Calculated properties

BiS2 in C2/m was studied in r2SCAN+rVV10, where its highest phonon frequency ω_max equals 494 1/cm, its average phonon frequency equals 174 1/cm, its ΘD from the first moment of the phonon DOS equals 333 K, its width of the largest phonon bandgap equals 175 1/cm, its vibrational zero-point energy equals 32.3 meV per atom and its specific heat cv at 298 K equals 0.254 J/g·K.

Within DFT-r2SCAN, strontium gold fluoride (SrAu2F8) in I422 is found to have a highest phonon frequency ω_max of 634 1/cm, a maximum ωLO(Γ) of 633 1/cm, an average phonon frequency of 261 1/cm, a ΘD from the first moment of the phonon DOS of 501 K, a width of the largest phonon bandgap of 257 1/cm and a vibrational zero-point energy of 48.6 meV per atom.

Within DFT-r2SCAN, AgCr4SnSe8 in F-43m is found to have a highest phonon frequency ω_max of 277 1/cm, an average phonon frequency of 161 1/cm, a ΘD from the first moment of the phonon DOS of 309 K, a width of the largest phonon bandgap of 8 1/cm, a vibrational zero-point energy of 30.0 meV per atom and a specific heat cv at 298 K of 0.309 J/g·K.

Within r2SCAN+rVV10, gallium aluminum sulfide (GaAlS3) in Cmc2_1 is found to have a highest phonon frequency ω_max of 468 1/cm, a maximum ωLO(Γ) of 468 1/cm, an average phonon frequency of 254 1/cm, a ΘD from the first moment of the phonon DOS of 488 K, a width of the largest phonon bandgap of 0 1/cm and a vibrational zero-point energy of 47.3 meV per atom.

Within r2SCAN+rVV10, MgIn2SnAs4 in I-42m is found to have a highest phonon frequency ω_max of 304 1/cm, a maximum ωLO(Γ) of 304 1/cm, an average phonon frequency of 161 1/cm, a ΘD from the first moment of the phonon DOS of 309 K, a width of the largest phonon bandgap of 48 1/cm and a vibrational zero-point energy of 30.0 meV per atom.

Within r2SCAN+U, olivine-type CaMnGeO4 is found to have a highest phonon frequency ω_max of 804 1/cm, a maximum ωLO(Γ) of 804 1/cm, an average phonon frequency of 347 1/cm, a ΘD from the first moment of the phonon DOS of 666 K, a width of the largest phonon bandgap of 148 1/cm and a vibrational zero-point energy of 64.6 meV per atom.

CsBiF6 in R-3 was studied in DFT-r2SCAN, where its highest phonon frequency ω_max equals 578 1/cm, its maximum ωLO(Γ) equals 578 1/cm, its average phonon frequency equals 228 1/cm, its ΘD from the first moment of the phonon DOS equals 437 K, its width of the largest phonon bandgap equals 261 1/cm and its vibrational zero-point energy equals 42.4 meV per atom.

Within DFT-r2SCAN, yttrium tin fluoride (YSnF7) in P2_1/c is found to have a highest phonon frequency ω_max of 652 1/cm, an average phonon frequency of 279 1/cm, a ΘD from the first moment of the phonon DOS of 536 K, a width of the largest phonon bandgap of 65 1/cm, a vibrational zero-point energy of 51.9 meV per atom and a specific heat cv at 298 K of 0.552 J/g·K.

CaMg4S5 in C2/m was studied in DFT-r2SCAN, where its highest phonon frequency ω_max equals 400 1/cm, its maximum ωLO(Γ) equals 400 1/cm, its average phonon frequency equals 220 1/cm, its ΘD from the first moment of the phonon DOS equals 422 K, its width of the largest phonon bandgap equals 0 1/cm and its vibrational zero-point energy equals 40.9 meV per atom.

Within DFT-r2SCAN, NbNiGe in Pnma is found to have a highest phonon frequency ω_max of 307 1/cm, an average phonon frequency of 194 1/cm, a ΘD from the first moment of the phonon DOS of 372 K, a width of the largest phonon bandgap of 9 1/cm, a vibrational zero-point energy of 36.1 meV per atom and a specific heat cv at 298 K of 0.308 J/g·K.

Within DFT-r2SCAN, potassium gold oxide (KAuO) in I4/mmm is found to have a highest phonon frequency ω_max of 569 1/cm, a maximum ωLO(Γ) of 569 1/cm, an average phonon frequency of 214 1/cm, a ΘD from the first moment of the phonon DOS of 411 K, a width of the largest phonon bandgap of 159 1/cm and a vibrational zero-point energy of 39.8 meV per atom.

Within r2SCAN+rVV10, vacancy-ordered double perovskite Cs2PtBr6 in Fm-3m is found to have a highest phonon frequency ω_max of 233 1/cm, a maximum ωLO(Γ) of 233 1/cm, an average phonon frequency of 105 1/cm, a ΘD from the first moment of the phonon DOS of 202 K, a width of the largest phonon bandgap of 59 1/cm and a vibrational zero-point energy of 19.6 meV per atom.